DFT results

r2SCAN meta-GGA run on hexagonal La2O3, Fe_La, total magnetic moment 7 μB for q = +2 and 6 μB for q = +1 (remark: the spin is unsure; the host itself traps this carrier about as well; this method missed its lab check) finished: transition level above valence band (+2/+1) = 0.05 eV, transition level below conduction band (+2/+1) = 4.17 eV